Task: estimate the PBE result for Fe<sub>7</sub>Ni [Im-3m] (-3% uniaxial strain along [110]).
Answer: volume 11.4 Å³/atom

Q: What does MACE-MPA-0 (machine-learned potential) give for GdTiO<sub>2</sub>S [P4/mmm]?
A: The volume is 14.7 Å³/atom.

Task: estimate the PET-OMAD-S (machine-learned potential) result for SrHfCu8Ge2 [Cmmm] (-2.4% biaxial strain in the (010) plane).
Answer: volume 14.1 Å³/atom

Q: What does PET-OMAD-S (machine-learned potential) give for SnSi<sub>5</sub>C<sub>2</sub>Ge<sub>4</sub> [Pm] (-1% biaxial strain in the (001) plane)?
A: The volume is 17.3 Å³/atom.

Task: estimate the PBEsol result for WMo [Imma] (+2.4% uniaxial strain along [010]).
Answer: lattice constant a 3.130 Å, lattice constant b 4.554 Å, lattice constant c 8.805 Å, density 14.81 g/cm³, mean distance to the nearest neighbour 2.700 Å and shortest distance from W to its first shell of neighbours 2.700 Å

Q: What does LDA give for PbTiO3 [Pm-3m] (on the lattice of PbHfO3)?
A: The calculated smallest direct gap is 1.681 eV.

Q: What does PBE give for copper indium disulfide (CuInS<sub>2</sub>) [Pmn2<sub>1</sub>]?
A: The bulk modulus is 60 GPa.
When CuInS2 (chalcopyrite, I-42d) is measured, the bulk modulus is 71.1 GPa.

Task: estimate the SevenNet-l3i5 (machine-learned potential) result for CGeSi<sub>4</sub> [Imm2] (+1.5% uniaxial strain along [100]) (remark: doubtful: it relaxed to a cell whose proportions differ from the given one's by over 8%).
Answer: volume 17.3 Å³/atom

Task: estimate the rSCAN result for a two-dimensional structure of molybdenum(IV) selenide (MoSe<sub>2</sub>) (-1.2% uniaxial strain in its plane, at right angles to a shortest lattice vector).
Answer: electron affinity 4.02 eV

Task: estimate the WC result for LaTi<sub>2</sub>BiO<sub>6</sub> [R32] (remark: doubtful: it includes the strain energy of another functional's geometry).
Answer: energy of formation -2.70 eV/atom

Task: estimate the LDA result for Hf<sub>5</sub>C<sub>2</sub>N<sub>3</sub> [R-3m] (-1.5% biaxial strain in the (0001) plane).
Answer: density of states within about 0.2 eV of the Fermi level 0.223 states/eV per atom

Task: estimate the PET-OMAD-S+D3(BJ) (machine-learned potential) result for Mo<sub>2</sub>SeTe<sub>3</sub> [P3m1].
Answer: volume 21.8 Å³/atom

Task: estimate the WC result for AuIn [P3m1].
Answer: density of states within about 0.4 eV of the Fermi level 0.344 states/eV per atom

Q: What does revTPSS give for α-cristobalite silicon(IV) oxide [P4<sub>1</sub>2<sub>1</sub>2] (-2% uniaxial strain along [110])?
A: The calculated band gap is 5.88 eV.
As measured, unstrained SiO2 (amorphous) has a band gap of 8.8 eV (photoconductivity threshold taken as the gap).

Task: estimate the PET-OMat-S (machine-learned potential) result for Ta₂MoCN₂ [P-6m2].
Answer: bulk modulus 328 GPa

Task: estimate the rev-vdW-DF2 result for WAsI [P-6m2].
Answer: density 9.956 g/cm³, mean distance to the nearest neighbour 2.690 Å, lattice constant a 3.389 Å, lattice constant c 12.93 Å and mean distance from the W site to its 6 nearest neighbours 2.690 Å